| compound | space group | case | functional | remark | result |
|---|---|---|---|---|---|
| one Re atom on a freestanding ML h-BN membrane with a double-vacancy (DV) defect | - | where it lands | r2SCAN+rVV10 | - | Bader charge of Re 0.86 e; Hirshfeld moment of Re 1.00 μB; net spin moment 1 μB; shortest Re-N distance 1.96 Å; shortest Re-B distance 2.18 Å |
| rhenium interstitial in amorphous WN | - | relaxed from the largest voids, mean over sites | r2SCAN | a learned potential made the glass | Bader charge of Re (at the easiest hop's saddle) 1.00 e; Bader volume of Re (at the easiest hop's saddle) 14.6 Å³; magnetic moment of Re (at the easiest hop's saddle) 0.0 μB; distance from Re to its nearest atom (at the easiest hop's saddle) 1.95 Å |
| Re adatom on free-standing graphene with a hexavacancy (one six-membered ring missing) whose 6 rim atoms are replaced by N | - | where it lands | r2SCAN+rVV10 | - | Bader charge of Re 1.31 e; Hirshfeld moment of Re 2.94 μB; net spin moment 3 μB; shortest Re-N distance 2.02 Å |
| rhenium interstitial in amorphous TiN | - | relaxed from the largest voids, mean over sites | r2SCAN | a learned potential made the glass | Bader charge of Re (at the easiest hop's saddle) 0.11 e; Bader volume of Re (at the easiest hop's saddle) 17.8 Å³; magnetic moment of Re (at the easiest hop's saddle) 0.0 μB; distance from Re to its nearest atom (at the easiest hop's saddle) 2.00 Å |
| single rhenium adatom on suspended monolayer GaS without defects | - | where it lands | r2SCAN+rVV10 | - | Bader charge of Re 0.38 e; Hirshfeld moment of Re 4.62 μB; net spin moment 5 μB; shortest Re-S distance 2.69 Å |
| Rh | Fm$\bar{3}$m | Re solute atom at an Rh lattice site, coherent TB on (111), | r2SCAN | - | Bader charge of Re (on the site nearest the fault plane) 0.64 e; distance from Re to its nearest atom (on the site nearest the fault plane) 2.655 Å; Bader charge of Re (far from the fault) 0.65 e; distance from Re to its nearest atom (far from the fault) 2.663 Å; relaxation volume (far from the fault) 0.7 Å³ |